DFT results

HfRhCuAl [F-43m], (110) surface, 4.4 Å film; GGA-PBEsol; surface formation energy: 1.83 J/m²
Co8N [Fm-3m], (111) surface, 8.2 Å film; r2SCAN meta-GGA (remark: doubtful: it includes the strain energy of another functional's geometry); surface formation energy: 2.32 J/m²
tetragonal TaTi2Ge [P4/mmm, tetragonal], (110) facet, 11.7 Å slab; r2SCAN+SOC; surface formation energy: 1.92 J/m²
monoclinic strontium carbonate [P2_1/m, monoclinic], (010) facet, 7.6 Å slab; TPSS (remark: doubtful: it includes the strain energy of another functional's geometry); surface formation energy: 0.62 J/m²
monoclinic Ag3Pt [C2/m, monoclinic], (010) facet, 4.2 Å slab; DFT-LDA (remark: doubtful: it includes the strain energy of another functional's geometry); surface formation energy: 1.81 J/m²
CrIr2Pd [R-3m], (11-20) surface, 4.0 Å film; r2SCAN meta-GGA; surface formation energy: 2.64 J/m²
La2GaN3 [C2/c], (001) surface, 5.9 Å film; PET-OMat-S (machine-learned potential); surface formation energy: 1.15 J/m²
monoclinic Sn6Cu2Au3Co [C2/m, monoclinic], (100) facet, 13.0 Å slab; r2SCAN meta-GGA; surface formation energy: 0.90 J/m²
U2Ni2In [P4/mbm], (100) surface, 3.7 Å film; BEEF-vdW (remark: doubtful: it includes the strain energy of another functional's geometry); surface formation energy: 1.56 J/m²
MnCo5Ga6 [Immm], (001) surface, 18.0 Å film; r2SCAN+rVV10 (remark: doubtful: it includes the strain energy of another functional's geometry); surface formation energy: 1.68 J/m²
SrGeF6 [R-3m], (11-20) surface, 10.7 Å film; HSEsol (remark: doubtful: it includes the strain energy of another functional's geometry); surface formation energy: 0.23 J/m²
rhombohedral Y2SiSe [R-3m, rhombohedral], (10-10) facet, 7.0 Å slab; r2SCAN meta-GGA; surface formation energy: 1.57 J/m²
FePtCu2 [I-4m2], (100) surface, 3.7 Å film; EAM (force field); surface formation energy: 2.20 J/m²
tetragonal ZnTl2F4 [I4/mmm, tetragonal], (100) facet, 8.2 Å slab; HISS (remark: doubtful: it includes the strain energy of another functional's geometry); surface formation energy: 0.20 J/m²
PtPdNi2 [R-3m], (11-20) surface, 5.3 Å film; GGA-PBEsol; surface formation energy: 2.20 J/m²
orthorhombic GaCrAg2F8 [Cmmm, orthorhombic], (010) facet, 7.6 Å slab; PET-OMat-S (machine-learned potential); surface formation energy: 0.08 J/m²
hexagonal TiHfGe [P-62m, hexagonal], (10-10) facet, 12.1 Å slab; BEEF-vdW (remark: doubtful: it includes the strain energy of another functional's geometry); surface formation energy: 2.29 J/m²
rhombohedral iridium [R-3m, rhombohedral], (0001) facet, 13.3 Å slab; vdW-DF-C09 (remark: doubtful: it includes the strain energy of another functional's geometry); surface formation energy: 3.10 J/m²
cubic InRh4Se8 [F-43m, cubic], (001) facet, 5.3 Å slab; MACE-MPA-0 (machine-learned potential); surface formation energy: 0.39 J/m²
tetragonal Sn4CdSe5 [I4/mmm, tetragonal], (110) facet, 11.8 Å slab; r2SCAN meta-GGA; surface formation energy: 0.10 J/m²
hexagonal FeNaH3 [P6_3/mmc, hexagonal], (11-20) facet, 10.0 Å slab; HSE06 hybrid DFT (remark: doubtful: it includes the strain energy of another functional's geometry); surface formation energy: -0.32 J/m²
rhombohedral Bi2AuPd3Sb6 [R-3, rhombohedral], (0001) facet, 3.7 Å slab; r2SCAN+SOC (remark: doubtful: it includes the strain energy of another functional's geometry); surface formation energy: 0.45 J/m²
Nb4Rh [R-3m], (0001) surface, 13.8 Å film; PET-OMat-S (machine-learned potential); surface formation energy: 2.89 J/m²
VW2GeSi5 [Fmm2], (100) surface, 6.8 Å film; GGA-PBEsol; surface formation energy: 2.38 J/m²